Simulation summary

Task: estimate the r²SCAN+U result for Ba2Cu(BO3)2 (space group C2/m).
Answer: heat of formation -2.67 eV atom⁻¹

Task: estimate the r²SCAN+rVV10 result for Ag2Cl5Rb3 (space group Immm).
Answer: heat of formation -1.64 eV atom⁻¹

Q: What does r²SCAN give for CaGe7Rh3 (space group R-3c)?
A: The heat of formation is -0.46 eV atom⁻¹.

Task: estimate the r²SCAN+U+rVV10 result for CuBe2Cl6 (space group C2/c).
Answer: heat of formation -1.29 eV atom⁻¹

Q: What does r²SCAN+rVV10 give for CsS3 (space group P-1)?
A: The heat of formation is -0.67 eV atom⁻¹.

Task: estimate the r²SCAN result for Ga4Pd5Y2 (space group Fmmm).
Answer: heat of formation -0.75 eV atom⁻¹

Task: estimate the r²SCAN result for CaO3Te (space group Pnma).
Answer: heat of formation -2.10 eV atom⁻¹
In the lab, CaO3Te (phase not stated) shows a formation enthalpy of -1123 kJ/mol.

Q: What does r²SCAN give for Ni8Sc3Sn (space group R3m)?
A: The heat of formation is -0.44 eV atom⁻¹.

Q: What does r²SCAN give for CsLaMo2O8 (space group P-3m1)?
A: The heat of formation is -2.60 eV atom⁻¹.

Q: What does r²SCAN give for AlRh3Y2 (space group R-3m)?
A: The heat of formation is -0.95 eV atom⁻¹.

Q: What does r²SCAN give for Ba2CuGa (space group P21/m)?
A: The heat of formation is -0.24 eV atom⁻¹.

Q: What does r²SCAN give for Y2Pt2Ge (space group C2/c)?
A: The heat of formation is -1.18 eV atom⁻¹.

Q: What does r²SCAN give for Er7Au2Te2 (space group C2/m)?
A: The heat of formation is -0.97 eV atom⁻¹.

Task: estimate the r²SCAN+rVV10 result for C14H10IN3O2 (space group P-1).
Answer: heat of formation 0.06 eV atom⁻¹

Q: What does r²SCAN+rVV10 give for NbSe8Zr3 (space group R-3m)?
A: The heat of formation is -1.38 eV atom⁻¹.

Q: What does r²SCAN give for Ge4Hf5 (space group Pnma)?
A: The heat of formation is -0.76 eV atom⁻¹.